With rev-vdW-DF2, we obtain for one Rh atom filling a single Al vacancy 2.1 Å beneath the Al/Ni-terminated (110) facet of NiAl (remark: this method missed its lab check on pure metals) a substitution energy (Rh taken from solid Rh, Al returned to solid Al) of 1.15 eV and a segregation energy (from the like site 4.2 Å deep, negative if this site is favored) of 0.04 eV. With rev-vdW-DF2, we obtain for Sb substituting for one Ru atom at a depth of 1.3 Å in Al-terminated RuAl(100) (remark: this method missed its lab check on pure metals; metastable, as the impurity lies over 1 eV lower away from the site) a substitution energy (Sb taken from gaseous SbH3 minus 3/2 H2, Ru returned to solid Ru) of 1.27 eV and a segregation energy (from the like site 4.3 Å deep, negative if this site is favored) of 1.13 eV. Calculations on C substituting for one Ta atom at a depth of 1.3 Å in Al-terminated Al3Ta(110) (C moves off-site on relaxation) with RPBE on rescaled rev-vdW-DF2 geometries (remark: the same calculation in rev-vdW-DF2 missed its lab check on pure metals) yield a substitution energy (C taken from gaseous CH4 minus 2 H2, Ta returned to solid Ta) of 4.77 eV and a segregation energy (from the like site 4.0 Å deep, negative if this site is favored) of 0.05 eV. Calculations on Ir on Ru's site in amorphous Ru50Ti50 (mean over sites) with r2SCAN (remark: not checked against measurements; a learned potential made the glass) yield a substitution energy (against bulk Ir and bulk Ru) of -0.69 eV. With RPBE on rescaled rev-vdW-DF2 geometries, we obtain for Ni in place of one Si atom in the top plane of the Si-terminated MnP-type RhSi(011) surface (indices refer to a cell with b < a < c) (remark: the same calculation in rev-vdW-DF2 missed its lab check on pure metals) a substitution energy (Ni taken from ferromagnetic solid Ni, Si returned to solid Si) of 2.12 eV and a segregation energy (from the like site 4.2 Å deep, negative if this site is favored) of -0.47 eV. Calculations on one tungsten atom incorporated on the silicon sublattice of CoSi at 0.6 Å below the Co/Si-terminated (100) face with BEEF-vdW on rescaled rev-vdW-DF2 geometries (remark: the same calculation in rev-vdW-DF2 missed its lab check on pure metals; the clean slab may be magnetic) yield a substitution energy (W taken from solid W, Si returned to solid Si) of 1.79 eV. With rev-vdW-DF2, we obtain for B in place of one Mo atom in the top plane of the Mo(111) surface (remark: this method missed its lab check on pure metals) a substitution energy (B taken from gaseous BH3 minus 3/2 H2, Mo returned to solid Mo) of -1.25 eV and a segregation energy (from the like site 5.2 Å deep, negative if this site is favored) of -2.35 eV. With r2SCAN, we obtain for P on Ta's site in amorphous Ta2N (mean over sites) (remark: not checked against measurements; a learned potential made the glass) a substitution energy (against bulk P and bulk Ta) of 1.02 eV. Calculations on a single substitutional Mg impurity in the surface plane of W(100) with rev-vdW-DF2 (remark: this method missed its lab check on pure metals) yield a substitution energy (Mg taken from solid Mg, W returned to solid W) of -1.55 eV and a segregation energy (from the like site 4.6 Å deep, negative if this site is favored) of -3.20 eV. With rev-vdW-DF2, we obtain for the P_Ir defect 3.8 Å below the Ir(100) surface (remark: this method missed its lab check on pure metals; the real surface reconstructs, unlike this one) a substitution energy (P taken from gaseous PH3 minus 3/2 H2, Ir returned to solid Ir) of 1.13 eV. With RPBE on rescaled rev-vdW-DF2 geometries, we obtain for one copper atom incorporated on the cobalt sublattice of CoAl at 2.1 Å below the Al/Co-terminated (110) face (remark: the same calculation in rev-vdW-DF2 missed its lab check on pure metals) a substitution energy (Cu taken from solid Cu, Co returned to ferromagnetic solid Co) of 0.57 eV and a segregation energy (from the like site 4.1 Å deep, negative if this site is favored) of -0.38 eV. Calculations on one F atom filling a single Ni vacancy 4.0 Å beneath the Ni/Si-terminated (111) facet of NiSi (fluorine atom shifts off its nominal site on relaxing, crystal axes b < a < c) with r2SCAN+rVV10 on rescaled rev-vdW-DF2 geometries (remark: the same calculation in rev-vdW-DF2 missed its lab check on pure metals) yield a substitution energy (F taken from gaseous HF minus ½ H2, Ni returned to ferromagnetic solid Ni) of 3.26 eV. Calculations on O replacing one Si atom in the outermost atomic layer of the Si-terminated (112) surface of tetragonal MoSi2 (O moves off-site on relaxation) with RPBE on rescaled rev-vdW-DF2 geometries (remark: the same calculation in rev-vdW-DF2 missed its lab check on pure metals) yield a substitution energy (O taken from gaseous H2O minus H2, Si returned to solid Si) of 0.32 eV and a segregation energy (from the like site 4.4 Å deep, negative if this site is favored) of -3.55 eV. Calculations on one Hf atom filling a single Ti vacancy 4.7 Å beneath the Si-terminated (111) facet of TiSi2 (C54) (indexed with a < b < c) with RPBE on rescaled rev-vdW-DF2 geometries (remark: the same calculation in rev-vdW-DF2 missed its lab check on pure metals; the clean surface is partly reconstructed) yield a substitution energy (Hf taken from solid Hf, Ti returned to solid Ti) of 0.34 eV. Calculations on a single Pt_Si defect 2.7 Å beneath the Si-terminated IrSi(011) surface (indices refer to a cell with b < a < c) with r2SCAN+rVV10 on rescaled rev-vdW-DF2 geometries (remark: the same calculation in rev-vdW-DF2 missed its lab check on pure metals) yield a substitution energy (Pt taken from solid Pt, Si returned to solid Si) of 3.29 eV. With rev-vdW-DF2, we obtain for substitutional C at the Ru site 0.2 Å below the Ru/Si-terminated (110) surface of CsCl-type RuSi (C moves off-site on relaxation) (remark: this method missed its lab check on pure metals) a substitution energy (C taken from gaseous CH4 minus 2 H2, Ru returned to solid Ru) of 3.50 eV and a segregation energy (from the like site 4.2 Å deep, negative if this site is favored) of -1.41 eV. With r2SCAN, we obtain for substitutional Sn on the Ti site in amorphous TiSi (avg. over sites) (remark: not checked against measurements; a learned potential made the glass) a substitution energy (against bulk Sn and bulk Ti) of 1.98 eV. With RPBE on rescaled rev-vdW-DF2 geometries, we obtain for one magnesium atom incorporated on the rhodium sublattice of RhAl at 0.2 Å below the Al/Rh-terminated (110) face (Mg moves off-site on relaxation) (remark: the same calculation in rev-vdW-DF2 missed its lab check on pure metals) a substitution energy (Mg taken from solid Mg, Rh returned to solid Rh) of 1.02 eV and a segregation energy (from the like site 4.3 Å deep, negative if this site is favored) of -1.65 eV. With r2SCAN+rVV10 on rescaled rev-vdW-DF2 geometries, we obtain for Cu in place of one Rh atom 2.2 Å below the Rh(111) surface (remark: the same calculation in rev-vdW-DF2 missed its lab check on pure metals; the slab may have a lower magnetic state) a substitution energy (Cu taken from solid Cu, Rh returned to solid Rh) of 0.24 eV and a segregation energy (from the like site 4.3 Å deep, negative if this site is favored) of -0.28 eV. Calculations on Ta in place of one Ru atom 3.0 Å below the Ru(10-10) surface with BEEF-vdW on rescaled rev-vdW-DF2 geometries (remark: the same calculation in rev-vdW-DF2 missed its lab check on pure metals) yield a substitution energy (Ta taken from solid Ta, Ru returned to solid Ru) of -1.01 eV and a segregation energy (from the like site 4.6 Å deep, negative if this site is favored) of -0.23 eV. Calculations on a ferromagnetic Ni(100) slab with one S-for-Ni substitution 1.7 Å below the surface (S moves off-site on relaxation) with BEEF-vdW on rescaled rev-vdW-DF2 geometries (remark: the same calculation in rev-vdW-DF2 missed its lab check on pure metals; metastable, as the impurity lies over 1 eV lower away from the site) yield a substitution energy (S taken from gaseous H2S minus H2, Ni returned to ferromagnetic solid Ni) of 0.30 eV and a segregation energy (from the like site 5.2 Å deep, negative if this site is favored) of -0.25 eV. With rev-vdW-DF2, we obtain for the O_Nb defect 4.6 Å below the Nb(110) surface (O moves off-site on relaxation) (remark: this method missed its lab check on pure metals) a substitution energy (O taken from gaseous H2O minus H2, Nb returned to solid Nb) of 0.26 eV. With r2SCAN+rVV10 on rescaled rev-vdW-DF2 geometries, we obtain for one carbon atom incorporated on the silicon sublattice of CoSi2 at 3.8 Å below the Co/Si-terminated (110) face (remark: the same calculation in rev-vdW-DF2 missed its lab check on pure metals) a substitution energy (C taken from gaseous CH4 minus 2 H2, Si returned to solid Si) of 4.10 eV. With rev-vdW-DF2, we obtain for S substituting for one Ta atom at a depth of 4.2 Å in Si-terminated TaSi2(10-12) (S moves off-site on relaxation) (remark: this method missed its lab check on pure metals) a substitution energy (S taken from gaseous H2S minus H2, Ta returned to solid Ta) of 3.77 eV. With BEEF-vdW on rescaled rev-vdW-DF2 geometries, we obtain for a single Hf_Si defect 4.6 Å beneath the Si-terminated NiSi2(111) surface (remark: the same calculation in rev-vdW-DF2 missed its lab check on pure metals) a substitution energy (Hf taken from solid Hf, Si returned to solid Si) of 0.09 eV. With rev-vdW-DF2, we obtain for a single substitutional Ti impurity in the surface plane of Pd(111) (remark: this method missed its lab check on pure metals) a substitution energy (Ti taken from solid Ti, Pd returned to solid Pd) of -2.79 eV and a segregation energy (from the like site 4.5 Å deep, negative if this site is favored) of 0.58 eV. Calculations on substitutional Rh on the Ta site in amorphous Ta4N5 (avg. over sites) with r2SCAN (remark: not checked against measurements; a learned potential made the glass) yield a substitution energy (against bulk Rh and bulk Ta) of 1.72 eV. With RPBE on rescaled rev-vdW-DF2 geometries, we obtain for Rh in place of one Al atom in the top plane of the Al/Ir-terminated IrAl(110) surface (remark: the same calculation in rev-vdW-DF2 missed its lab check on pure metals) a substitution energy (Rh taken from solid Rh, Al returned to solid Al) of 2.46 eV and a segregation energy (from the like site 4.4 Å deep, negative if this site is favored) of -0.83 eV. With RPBE on rescaled rev-vdW-DF2 geometries, we obtain for S substituting for one Ti atom at a depth of 4.0 Å in Al-terminated Al3Ti(110) (S moves off-site on relaxation) (remark: the same calculation in rev-vdW-DF2 missed its lab check on pure metals) a substitution energy (S taken from gaseous H2S minus H2, Ti returned to solid Ti) of 1.90 eV. With BEEF-vdW on rescaled rev-vdW-DF2 geometries, we obtain for Ta in place of one Si atom 3.1 Å below the Si-terminated PtSi(011) surface (axes b < a < c) (remark: the same calculation in rev-vdW-DF2 missed its lab check on pure metals) a substitution energy (Ta taken from solid Ta, Si returned to solid Si) of 1.52 eV and a segregation energy (from the like site 5.1 Å deep, negative if this site is favored) of -0.37 eV. Calculations on the Br_Al defect 2.4 Å below the Al(111) surface (Br moves off-site on relaxation) with rev-vdW-DF2 (remark: this method missed its lab check on pure metals; a whole plane shifted sideways, so it may depend on the slab's size) yield a substitution energy (Br taken from gaseous HBr minus ½ H2, Al returned to solid Al) of 1.25 eV and a segregation energy (from the like site 4.7 Å deep, negative if this site is favored) of -0.43 eV. With r2SCAN, we obtain for substitutional Hf on the Ti site in amorphous TiN (avg. over sites) (remark: not checked against measurements; a learned potential made the glass) a substitution energy (against bulk Hf and bulk Ti) of -0.02 eV.